Task: estimate the GW (G₀W₀@r2SCAN) result for Ag$_7$Zr$_6$F$_{31}$ (#148) (-1% uniaxial strain along [11-20]).
Answer: calculated direct band gap 5.838 eV